Calculated properties

We ran PET-OMat-S (machine-learned potential) on the HfPdCu (110) surface [I4mm, #107] (9.5 Å thick layer) and found that its surface energy γ is 1.50 J/m^2. When a substitutional Se impurity at the Te site (SeTe) (6-fold site) in BaAgBiTe₃ [P2₁/m, #11] (4.17% Se doping) is calculated with HSE, the calculated largest gap near EF is 1.349 eV and the calculated occupied-unoccupied gap is 1.349 eV. When Hf₄CuZn [P4/mcc, #124] is calculated with r²SCAN, the DOS near EF (about ±0.4 eV) is 1.030 states/eV per atom. When a substitutional Al impurity at the Sn site (AlSn) (next to 3 Ge and 1 Sn) in ordered Sn₀.₃₇₅Ge₀.₃₇₅Si₀.₂₅ [Pm, #6] (1 in every 12 substituted) is calculated with r²SCAN+SOC (remark: doubtful: it includes the strain energy of another functional's geometry), the substitutional energy is 0.04 eV. When ZrTiSiGeTe₂ [Pmm2, #25] is calculated with SOGGA, the DOS near EF (about ±0.4 eV) is 0.298 states/eV per atom and the ΔH_mix relative to ZrTiGe₂Te₂ (P4mm) and ZrTiSi₂Te₂ (P4mm) is 8.158 meV per atom. When the PbRuTeO₆ (11-20) surface [P312, #149] (10.5 Å thick layer) is calculated with HSE03, the maximum site-projected spin moment is 1.494 μB. When the Ca₂AuO₂Br (11-20) surface [R-3m, #166] (5.7 Å thick layer) is calculated with r²SCAN, the surface energy γ is 0.78 J/m^2. When a substitutional Pb impurity at the Bi site (PbBi) in RbK₂BiI₆ [R3, #146] (1 in every 4 substituted) is calculated with r²SCAN, the total spin moment per cell is 1 μB and the maximum site-projected spin moment is 0.116 μB. We ran DFT-LDA on a neutral missing Pt atom (VPt) (next to 6 Te) in PtSeTe [P-3m1, #164] (36-atom simulation cell) and found that its DOS near EF (about ±0.4 eV) is 0.412 states/eV per atom. When the Ta₄ZnGaC₂ (11-20) surface [P-6m2, #187] (4.6 Å thick layer) is calculated with HISS+SOC (remark: doubtful: it includes the strain energy of another functional's geometry), the surface energy γ is 2.87 J/m^2. When a neutral missing C atom (VC) (next to 2 Hf and 4 Nb) in Hf₄NbC₂N₃ [I4mm, #107] (50-atom simulation cell) is calculated with HSE, the DOS near EF (about ±0.4 eV) is 0.247 states/eV per atom. We ran GGA-PBEsol on a (100)-oriented slab of Ta₆Ru₅Rh (film thickness ca. 12 Å, Miller indices {110} in the underlying tetragonal lattice, Fe substitution at the outermost Ru positions) and found that its net spin moment is 0.14 Bohr magnetons per atom.